Calculated properties

Task: estimate the optB86b-vdW result for AuPF$_{6}$ (space group Fm$\bar{3}$m, no. 225) (remark: doubtful: it includes the strain energy of another functional's geometry).
Answer: formation enthalpy -1.95 eV per atom

Task: estimate the DFT (PBEsol) result for CaZrSeO$_{6}$ (space group P312, no. 149).
Answer: formation enthalpy -2.19 eV per atom

Task: estimate the TPSS result for Al$_{2}$SiO (space group I$\bar{4}$2d, no. 122) (remark: doubtful: it includes the strain energy of another functional's geometry).
Answer: formation enthalpy -0.92 eV per atom

Q: What does DFT-LDA give for intermetallic RhPdNi$_{2}$Ga$_{2}$ (space group P4mm, no. 99) (remark: doubtful: it includes the strain energy of another functional's geometry)?
A: The formation enthalpy is -0.40 eV per atom.

Q: What does DFT (PBEsol) give for intermetallic Hf$_{3}$Co$_{4}$Ga (space group P4/mmm, no. 123)?
A: The formation enthalpy is -0.40 eV per atom.

Task: estimate the OFR2 result for the lead molybdenum fluoride PbMoF$_{6}$ (space group Fm$\bar{3}$m, no. 225) (remark: doubtful: it includes the strain energy of another functional's geometry).
Answer: formation enthalpy -2.36 eV per atom

Q: What does r²SCAN+SOC give for the tantalum niobium germanide Ta$_{2}$NbGe$_{2}$ (space group P4/mbm, no. 127)?
A: The formation enthalpy is -0.36 eV per atom.

Task: estimate the DFT (PBEsol) result for the zirconium platinum germanide Zr$_{4}$Pt$_{7}$Ge$_{6}$ (space group Im$\bar{3}$m, no. 229).
Answer: formation enthalpy -0.77 eV per atom